Task: estimate the EV93 result for YTi2Co3 (space group P4/mmm) (on the lattice of YHf2Co3) (remark: doubtful).
Answer: net magnetic moment μ 0.33 μB per atom

Task: estimate the HSE06 result for trigonal CoNi4Ru2Al4 (space group P3m1, No. 156) ([11-20], [1-100] shear strain component = +0.75%).
Answer: net magnetic moment μ 0.44 μB per atom

Task: estimate the optPBE-vdW result for tetragonal Sc2IrCo (space group P4/mmm, No. 123) (33% unlike-species pairs, P4/mmm ordering).
Answer: net magnetic moment μ 0.06 μB per atom

Q: What does r2SCAN give for Heusler-type trimanganese silicide (remark: doubtful: the run may have ended in a false, metastable or unconverged electronic or spin state)?
A: The net magnetic moment μ is 0.75 μB per atom.

Q: What does LDA (VWN) give for tetragonal InMn2Rh3 (space group P4/mmm, No. 123) (+1.6% [001] uniaxial strain)?
A: The net magnetic moment μ is 1.37 μB per atom.

Task: estimate the PBEsol result for Mn2Co4AlGe (space group R-3m).
Answer: net magnetic moment μ 1.13 μB per atom

Q: What does LDA give for TaRuFe2 (space group P4/mmm)?
A: The net magnetic moment μ is 0.42 μB per atom.

Q: What does WC give for alpha-elemental iron?
A: The net magnetic moment μ is 2.07 μB per atom.
Experimentally, Fe (Im-3m) has a saturation moment per atom of 2.2 μB (bulk).

Task: estimate the PBEsol result for Mn2GaS4 (space group Fd-3m) (remark: not the ground state).
Answer: net magnetic moment μ 1.10 μB per atom

Q: What does HSE06 give for CoIn2GeO6 (space group R3)?
A: The net magnetic moment μ is 0.30 μB per atom.

Q: What does PBEsol give for hexagonal Cr2AlN (space group P63/mmc, No. 194)?
A: The net magnetic moment μ is 0.15 μB per atom.

Task: estimate the PBEsol result for rhombohedral Zr4CrN5 (space group R-3m, No. 166).
Answer: net magnetic moment μ 0.20 μB per atom

Task: estimate the MS-PBEl result for monoclinic CrPd2Cu6 (space group C2/m, No. 12).
Answer: net magnetic moment μ 0.40 μB per atom

Task: estimate the r2SCAN+rVV10 result for trigonal VSn3S7Te (space group P3m1, No. 156).
Answer: net magnetic moment μ 0.09 μB per atom

Q: What does PBEsol give for B-gadolinium sesquioxide?
A: The net magnetic moment μ is 2.80 μB per atom.

Task: estimate the PBEsol+SOC result for tetragonal UPdSb2 (space group P4/nmm, No. 129) (remark: not the ground state).
Answer: net magnetic moment μ 0.33 μB per atom

Q: What does LDA+U give for triclinic CuS2O7 (space group P-1, No. 2) (at a pressure of 9 GPa)?
A: The net magnetic moment μ is 0.10 μB per atom.

Q: What does r2SCAN give for WCoPt2 (space group I4/mmm) (spins alternating (110) planes)?
A: The net magnetic moment μ is 0.00 μB per atom.

Task: estimate the r2SCAN result for rhombohedral NiAg2Mn2O6 (space group R3, No. 146) (at a pressure of 6 GPa).
Answer: net magnetic moment μ 0.18 μB per atom

Q: What does r2SCAN give for cubic Ta3VMn4Co8 (space group Pm-3m, No. 221) (+1.5% (111) biaxial strain, out-of-plane dimension fixed)?
A: The net magnetic moment μ is 1.50 μB per atom.

Task: estimate the PBEsol result for orthorhombic FeMn2PtNi4 (space group Pmmm, No. 47) (remark: not the ground state; doubtful: it relaxed to a cell whose proportions differ from the given one's by over 8%).
Answer: net magnetic moment μ 1.29 μB per atom

Task: estimate the PBEsol result for orthorhombic Rh2Ni7 (space group Fmmm, No. 69).
Answer: net magnetic moment μ 0.69 μB per atom

Q: What does LDA give for orthorhombic CaVS3 (space group Pnma, No. 62)?
A: The net magnetic moment μ is 0.20 μB per atom.

Task: estimate the HSE06 result for tetragonal RuFe3Al4 (space group P4/mmm, No. 123) (remark: doubtful: it relaxed to a cell whose proportions differ from the given one's by over 8%).
Answer: net magnetic moment μ 1.02 μB per atom

Q: What does r2SCAN give for tetragonal Mg6OsS6O2 (space group I4/mmm, No. 139)?
A: The net magnetic moment μ is 0.13 μB per atom.

Task: estimate the LDA result for rhombohedral Ca2In3MnS8 (space group R-3m, No. 166).
Answer: net magnetic moment μ 0.14 μB per atom

Task: estimate the HSE06 result for monoclinic NiVO4 (space group P2/c, No. 13) (-1.5% [010] uniaxial strain).
Answer: net magnetic moment μ 0.17 μB per atom

Q: What does rVV10 give for tetragonal CrPt6Sn (space group P4/mmm, No. 123) (in the unit cell of CrRh6Sn)?
A: The net magnetic moment μ is 0.36 μB per atom.

Q: What does PBEsol+SOC give for UPd2Ge2 (space group I4/mmm)?
A: The net magnetic moment μ is 0.00 μB per atom.

Task: estimate the PBEsol result for orthorhombic MnFeCo2Ni (space group Fmm2, No. 42) (+1.2% equibiaxial strain in (001)).
Answer: net magnetic moment μ 1.49 μB per atom

Task: estimate the r2SCAN result for tetragonal Fe3GaCd2 (space group P4/mmm, No. 123) (remark: doubtful: the cells may differ in a second way, such as a distortion that only some of them made, so their differences needn't come from the stated change).
Answer: net magnetic moment μ 1.36 μB per atom

Q: What does HSE06 give for trigonal K3ErV2O8?
A: The net magnetic moment μ is 0.21 μB per atom.